Within PET-MAD-S 1.6 (machine-learned potential), an As substitutional on Ge (As_Ge) in SiGe in P3m1, trigonal (on 1 of 18 sublattice sites) is found to have a substitution energy E_sub of 0.19 eV.

Pb3Sn in C2/m was studied in r²SCAN, where its calculated energy gap equals 0.00 eV.

Within GGA-PBE, the (0001) facet of D019 MoRh₃ in P6₃/mmc, hexagonal (slab thickness = 8.7 Å) is found to have a work function Φ of 5.12 eV.

Within GGA-PBE, Ga6N2As3Sb in Cm is found to have a density of 5.485 g cm⁻³, an average distance from each atom to its closest neighbor of 2.281 angstrom, a unit-cell parameter a of 16.83 angstrom, a b-axis length of 3.783 angstrom, a unit cell dimension c of 7.748 angstrom and a conventional-cell β of 103.3 deg.

Within WC, the (112̄0) facet of CdSnTe₂ in R3̄m, rhombohedral (slab thickness = 4.4 Å) (remark: doubtful: it includes the strain energy of another functional's geometry) is found to have a surface formation energy of 0.21 J/m².

Within GGA-PBEsol, a Lu substitutional on Sc (Lu_Sc) in ScSn₃ in P6₃/mmc, hexagonal (16.7% Lu-doped) is found to have a N(E) within ~0.4 eV of E_F of 0.565 states/eV per atom.

Within GGA-PBE, a S substitutional on N (S_N) (site 1 of 2) in beta-Ge₃N₄ (on 1 of 16 sublattice sites) (remark: doubtful) is found to have a substitution energy E_sub of 2.35 eV.

Within DFT-LDA, the (0001) facet of D019 Mg₃Sn (slab thickness = 12.9 Å) is found to have a work function Φ of 3.76 eV.

The (010) facet of C54 TiGe₂ (slab thickness = 10.7 Å) was studied in r²SCAN, where its surface formation energy equals 1.33 J/m².

Within GGA-PBEsol, Hf₄SnGeSi₂O₁₆ in P4̄m2, tetragonal is found to have an electron effective mass of 0.68 m_0.

In₄AlGa₃S₄Se₄ in Pm, monoclinic was studied in PBE+D3(BJ), where its volume equals 25.3 A^3/atom.

beta-FeB in Pnma, orthorhombic was studied in GGA-PBEsol, where its magnetization M equals 0.56 μB/atom. Experiment gives it a saturation moment per atom of 0.56 μB (FeB type, bulk magnetic measurements).